ordered Cd0.5Hg0.5Te (P3m1), uniaxial [11-20] strain of +1% by PBEsol -> lowest zone-center optical phonon frequency (negative if imaginary) 22.37 cm-1
Ga3PAs2 (P3m1) by revPBE -> lowest zone-center optical phonon frequency (negative if imaginary) 56.60 cm-1
TiO2 (P6222), -4.5% biaxial strain in the (11-20) plane by PBEsol -> lowest zone-center optical phonon frequency (negative if imaginary) -83.74 cm-1, average ε_∞ 3.693, directionally averaged long-wavelength refractive index 1.922 [observed: unstrained TiO2 (phase not stated): refractive index = 2.45 (at 4300 nm); unstrained TiO2 (rutile, P42/mnm): electronic permittivity = 7.37 (weighted mean over directions)]
Sn6C5 (C2/m) by PET-OMat-S (machine-learned potential) -> lowest zone-center optical phonon frequency (negative if imaginary) 74.32 cm-1
La2MnAlO6 (C2/m) by MACE-MPA-0 (machine-learned potential) -> lowest zone-center optical phonon frequency (negative if imaginary) 25.45 cm-1
HfPtS4 (P2/m), uniaxial [100] strain of -1% by PBE+D3(BJ) -> lowest zone-center optical phonon frequency (negative if imaginary) -83.73 cm-1
HgSnSeTe (Ima2) by SevenNet-0 (machine-learned potential) -> lowest zone-center optical phonon frequency (negative if imaginary) 15.39 cm-1
LaSbO4 (Cmc21) by SevenNet-l3i5 (machine-learned potential) -> lowest zone-center optical phonon frequency (negative if imaginary) 88.71 cm-1
NaCuSe (P4/nmm), uniaxial [110] strain of -1.2% by PET-MAD-S 1.6 (machine-learned potential) -> lowest zone-center optical phonon frequency (negative if imaginary) 65.39 cm-1
Sr2OsH6 (Fm-3m) by PBEsol -> lowest zone-center optical phonon frequency (negative if imaginary) 132.4 cm-1, average ε_∞ 4.422
SrSn3 (Pm-3m) by SevenNet-l3i5 (machine-learned potential) -> lowest zone-center optical phonon frequency (negative if imaginary) -38.93 cm-1
Sr2ZrPbO6 (P4/mmm) by MACE-MPA-0 (machine-learned potential) -> lowest zone-center optical phonon frequency (negative if imaginary) -92.96 cm-1
L10 NiZn (P4/mmm), -1% uniaxial strain along [110] by PBE -> lowest zone-center optical phonon frequency (negative if imaginary) 202.3 cm-1
HfSeO, two-dimensional structure, isotropic in-plane strain of +1% by CHGNet 0.3.0+D3(BJ) (machine-learned potential) -> lowest zone-center optical phonon frequency (negative if imaginary) 111.2 cm-1
alpha-gallium mononitride by r2SCAN -> lowest zone-center optical phonon frequency (negative if imaginary) 142.6 cm-1, average ε_∞ 5.423, directionally averaged long-wavelength refractive index 2.329 [observed: electronic permittivity = 5.35 (wurtzite, high-frequency), refractive index = 2.6 (wurtzite, at 360 nm, near band-gap wavelength)]
HgZnSTe (R3m), under an applied pressure of 4 GPa by PET-MAD-S 1.6 (machine-learned potential) -> lowest zone-center optical phonon frequency (negative if imaginary) 33.40 cm-1
VNiSi (F-43m) by PBEsol -> lowest zone-center optical phonon frequency (negative if imaginary) 283.1 cm-1
Hf2Si2PI (P4mm) by SevenNet-0 (machine-learned potential) (remark: doubtful: it relaxed to a cell whose proportions differ from the given one's by over 8%) -> lowest zone-center optical phonon frequency (negative if imaginary) 56.00 cm-1
VS2, sheet, +0.75% uniaxial strain in its plane, at right angles to a shortest lattice vector by SevenNet-0 (machine-learned potential) -> lowest zone-center optical phonon frequency (negative if imaginary) 88.63 cm-1
MnFe2Ni3 (P4/mmm) by MEAM (force field) -> lowest zone-center optical phonon frequency (negative if imaginary) 81.54 cm-1
moly disulfide, two-dimensional structure by BLYP -> lowest zone-center optical phonon frequency (negative if imaginary) 262.2 cm-1
titanium orthosilicate (F-43m) by PBE -> lowest zone-center optical phonon frequency (negative if imaginary) 35.05 cm-1
Ru2NiSi6 (Immm) by MACE-MPA-0 (machine-learned potential) -> lowest zone-center optical phonon frequency (negative if imaginary) 84.85 cm-1
BAl3PSbAs2 (Amm2) by PET-OMat-S (machine-learned potential) -> lowest zone-center optical phonon frequency (negative if imaginary) 81.07 cm-1